{"compound": "rhombohedral AgLaSeTe", "space_group": "#166", "method": "BLYP", "electron effective mass m* [m₀]": 0.46}
{"compound": "cubic pyrochlore Ta2Ca2O7", "method": "r2SCAN", "electron effective mass m* [m₀]": 0.71}
{"compound": "monoclinic CuAuRb2Te2", "space_group": "#12", "method": "PBEsol", "electron effective mass m* [m₀]": 0.30}
{"compound": "monoclinic GaZnAgS3", "space_group": "#8", "method": "mBJ", "electron effective mass m* [m₀]": 0.28}
{"compound": "trigonal Pb2Rb2PAs", "space_group": "#156", "method": "r2SCAN", "electron effective mass m* [m₀]": 0.26}
{"compound": "CH4", "space_group": "I-43m", "system": "at 0.5 GPa", "method": "HSE06+D3", "electron effective mass m* [m₀]": 0.64}
{"compound": "monoclinic FeRuP4", "space_group": "#10", "system": "+1% biaxial strain in the (001) plane", "method": "r2SCAN", "electron effective mass m* [m₀]": 1.17}
{"compound": "orthorhombic CBr4N2S3", "space_group": "#33", "system": "at 1 GPa", "method": "r2SCAN+D3(BJ)", "remark": "doubtful: two programs disagree under rVV10", "electron effective mass m* [m₀]": 5.01}
{"compound": "K2NiF4-type TiSr2O4", "system": "+3% uniaxial strain along [110]", "method": "PBEsol", "remark": "doubtful", "electron effective mass m* [m₀]": 0.61}
{"compound": "PbHg3Te4", "space_group": "I-42m", "method": "SCAN+rVV10", "remark": "doubtful: the gap is so narrow that the bands may be inverted", "electron effective mass m* [m₀]": 0.16}
{"compound": "LaBr3", "space_group": "R-3", "system": "on the lattice of YBr3", "method": "HSE12", "electron effective mass m* [m₀]": 1.22}
{"compound": "tetragonal Lu4Ac2O8IBr", "space_group": "#139", "method": "r2SCAN", "electron effective mass m* [m₀]": 0.34}
{"compound": "monoclinic NaNCO", "space_group": "#8", "method": "LDA", "electron effective mass m* [m₀]": 0.66}
{"compound": "trigonal Sr3Ga3Ge2TaO14", "space_group": "#150", "system": "+3% biaxial strain in the (0001) plane, other dimensions held", "method": "r2SCAN", "electron effective mass m* [m₀]": 0.42}
{"compound": "monoclinic C6HBr2N3O6", "space_group": "#5", "system": "at 1.5 GPa", "method": "r2SCAN", "remark": "doubtful", "electron effective mass m* [m₀]": 3.61}
{"compound": "hexagonal AgLiGe2", "space_group": "#187", "method": "HSE12", "electron effective mass m* [m₀]": 0.44}
{"compound": "trigonal Al2In2STe3", "space_group": "#156", "system": "+1% biaxial strain in the (0001) plane", "method": "HSE06+D3", "electron effective mass m* [m₀]": 0.21}
{"compound": "triclinic C16H11IO", "space_group": "#1", "method": "r2SCAN+rVV10", "remark": "doubtful", "electron effective mass m* [m₀]": 4.57}
{"compound": "hexagonal HfSrO3", "space_group": "#194", "method": "r2SCAN", "electron effective mass m* [m₀]": 0.58}
{"compound": "monoclinic C7H5IO2", "space_group": "#4", "system": "at 1.5 GPa", "method": "r2SCAN+D3(BJ)", "remark": "doubtful", "electron effective mass m* [m₀]": 3.80}
{"compound": "Ga2InTeSe2", "system": "two-dimensional (2D) nanosheet, +1% uniaxial strain in its plane, at right angles to a shortest lattice vector", "method": "r2SCAN", "electron effective mass m* [m₀]": 0.17}
{"compound": "triclinic W2PbBa3O6F8", "space_group": "#1", "system": "on the lattice of Ba3CaW2O6F8", "method": "LDA", "remark": "doubtful", "electron effective mass m* [m₀]": 2.36}
{"compound": "monoclinic GaAl3Ba2Se8", "space_group": "#6", "method": "r2SCAN", "electron effective mass m* [m₀]": 0.55}
{"compound": "monoclinic Sn2Pb4ZnMgSe4S4", "space_group": "#6", "method": "PBEsol", "remark": "doubtful: the gap is so narrow that the bands may be inverted", "electron effective mass m* [m₀]": 0.24}
{"compound": "monoclinic C4HN5", "space_group": "#14", "system": "+1.5% uniaxial strain along [100], other dimensions held", "method": "rVV10", "electron effective mass m* [m₀]": 2.70}
{"compound": "monoclinic C14H10Br2", "space_group": "#14", "system": "at 1.5 GPa", "method": "r2SCAN+D3(BJ)", "electron effective mass m* [m₀]": 2.50}
{"compound": "triclinic C9H7As3", "space_group": "#2", "method": "LDA", "remark": "doubtful", "electron effective mass m* [m₀]": 1.35}
{"compound": "rhombohedral Rb3SbSeTe3", "space_group": "#160", "method": "PBEsol", "electron effective mass m* [m₀]": 0.50}
{"compound": "gamma-nitrogen (N)", "system": "at 2 GPa", "method": "r2SCAN+D3(BJ)", "electron effective mass m* [m₀]": 1.01}
{"compound": "rhombohedral BiInZn3Se6", "space_group": "#146", "system": "on the lattice of Zn3TlInSe6", "method": "vdW-DF2", "electron effective mass m* [m₀]": 0.20}
{"compound": "orthorhombic Ge2SSe", "space_group": "#31", "system": "+1.6% biaxial strain in the (010) plane, other dimensions held", "method": "r2SCAN+rVV10", "electron effective mass m* [m₀]": 0.31}
{"compound": "monoclinic Bi2Sc2Sb2Te9", "space_group": "#8", "system": "at 2 GPa", "method": "rev-vdW-DF2", "electron effective mass m* [m₀]": 0.83}